Simulation summary

HSE06-D3(BJ)//r2SCAN+rVV10 run on clean silicon (001) 2×1 surface under an equibiaxial in-plane strain of −1.5%, neutral N atom on Si's site, A = 2.29 nm² per surface cell (remark: r2SCAN+rVV10 missed its lab check; includes a rearrangement of the surface; its electronic state is in doubt) finished: segregation energy from layer 9 to the surface layer, negative if favorable = -2.22 eV, segregation energy from the ninth to the third atomic layer (between the dimer rows), negative if favourable = 0.19 eV, segregation energy from the ninth to the third atomic layer (under a dimer row), negative if favourable = -1.28 eV, layer-9-to-layer-4 segregation energy, inter-row position, negative values favour segregation = 0.13 eV, energy of the atom in the fourth layer under a dimer row relative to the ninth layer = -1.26 eV, layer-9-to-layer-6 segregation energy, negative values favour segregation = 0.15 eV
rev-vdW-DF2//r2SCAN+rVV10 run on bare Si(001)(2×1) in a four-dimer periodic model, neutral S atom on Si's site, A = 1.18 nm² per surface cell (remark: r2SCAN+rVV10 missed its lab check) finished: segregation energy from layer 9 to the surface layer, negative if favorable = -2.86 eV, segregation energy from layer 9 to layer 2, negative if favorable = -1.02 eV, segregation energy from the ninth to the third atomic layer (between the dimer rows), negative if favourable = -0.24 eV, segregation energy from the ninth to the third atomic layer (under a dimer row), negative if favourable = -0.97 eV
r2SCAN+rVV10 run on H-covered Si(001)-2×1, strained by −1.5% in its plane, neutral Bi atom on Si's site, 2.29 nm² cell (remark: this method missed its lab check; the dopant has lost some of that site's bonds) finished: segregation energy from layer 9 to the surface layer, negative if favorable = -0.29 eV
RPBE//r2SCAN+rVV10 run on 2×1 reconstructed (001) surface of 3C-SiC covered with H, neutral Ge atom on Si's site, A = 1.52 nm² per surface cell (remark: r2SCAN+rVV10 missed its lab check) finished: segregation energy from layer 9 to the surface layer, negative if favorable = -0.60 eV, segregation energy from the ninth to the third atomic layer (between the dimer rows), negative if favourable = -0.01 eV, segregation energy from the ninth to the third atomic layer (under a dimer row), negative if favourable = 0.01 eV
rev-vdW-DF2//r2SCAN+rVV10 run on Ge(001)-(2×1)-H surface, neutral In atom on Ge's site, A = 1.28 nm² per surface cell (remark: r2SCAN+rVV10 missed its lab check) finished: segregation energy from layer 9 to the surface layer, negative if favorable = -0.15 eV, segregation energy from layer 9 to layer 2, negative if favorable = -0.08 eV, segregation energy from the ninth to the third atomic layer (between the dimer rows), negative if favourable = -0.31 eV, segregation energy from the ninth to the third atomic layer (under a dimer row), negative if favourable = 0.29 eV, layer-9-to-layer-4 segregation energy, inter-row position, negative values favour segregation = -0.13 eV, energy of the atom in the fourth layer under a dimer row relative to the ninth layer = 0.26 eV
HSE06-D3(BJ)//r2SCAN+rVV10 run on clean Si(001)-2×1, calculated in a cell of four dimers, neutral Pb atom on Si's site, 1.18 nm² cell (remark: r2SCAN+rVV10 missed its lab check) finished: segregation energy from layer 9 to the surface layer, negative if favorable = -1.64 eV, segregation energy from layer 9 to layer 2, negative if favorable = -0.34 eV, segregation energy from the ninth to the third atomic layer (between the dimer rows), negative if favourable = -0.37 eV, segregation energy from the ninth to the third atomic layer (under a dimer row), negative if favourable = -0.04 eV, layer-9-to-layer-4 segregation energy, inter-row position, negative values favour segregation = -0.28 eV, energy of the atom in the fourth layer under a dimer row relative to the ninth layer = 0.17 eV